DFT results

Q: What does r²SCAN give for NbPt2Ni [I4/mmm]?
A: The average DOS within approximately ±0.2 eV of the Fermi level is 0.459 states/eV per atom, the average band velocity magnitude at EF is 4.633 10⁵ m/s, the polycrystalline shear modulus in the Voigt-Reuss-Hill approximation is 114.0 GPa, the VRH-averaged elastic modulus E is 298.6 GPa, the elastic stiffness c11 is 357.5 GPa and the elastic stiffness c12 is 220.0 GPa.

Q: What does r²SCAN give for Zn₃CuO [Pm3̄m] (using the Ni₃CuO cell parameters)?
A: The average DOS within approximately ±0.2 eV of the Fermi level is 0.198 states/eV per atom.

Q: What does r²SCAN give for MoRh [P4/mmm] (-2.4% (001) biaxial strain)?
A: The average DOS within approximately ±0.2 eV of the Fermi level is 0.519 states/eV per atom, the average band velocity magnitude at EF is 7.567 10⁵ m/s, the strain energy per atom is 27.38 meV/atom and the mean in-plane stress σ∥ (positive = tensile) is -13.05 GPa.

Task: estimate the MS2 result for AgNiS₂ [P6₃/mmc] (+1.5% (0001) biaxial strain).
Answer: average DOS within approximately ±0.2 eV of the Fermi level 0.652 states/eV per atom

Task: estimate the HSE06 result for PuPt [Pm3̄m].
Answer: average DOS within approximately ±0.2 eV of the Fermi level 0.965 states/eV per atom, degree of spin polarisation around EF 72.55 % and largest single-site spin moment (m_max) 5.136 Bohr magnetons

Q: What does r²SCAN give for MgHf2B6 [P6/mmm] (on the lattice of MgTi2B6)?
A: The average DOS within approximately ±0.2 eV of the Fermi level is 0.136 states/eV per atom, the polycrystalline shear modulus in the Voigt-Reuss-Hill approximation is 277.6 GPa, the VRH-averaged elastic modulus E is 650.1 GPa, the elastic stiffness c11 is 723.2 GPa, the elastic stiffness c12 is 125.7 GPa and the elastic stiffness c13 is 166.0 GPa.

Task: estimate the vdW-DF-C09 result for HfZrC2 [P4/mmm].
Answer: average DOS within approximately ±0.2 eV of the Fermi level 0.141 states/eV per atom

Q: What does PBEsol give for WCo₄Au₄ [Cm] (using the WCo₄Rh₄ cell parameters)?
A: The average DOS within approximately ±0.2 eV of the Fermi level is 0.852 states/eV per atom, the degree of spin polarisation around EF is -56.57 % and the largest single-site spin moment (m_max) is 1.039 Bohr magnetons.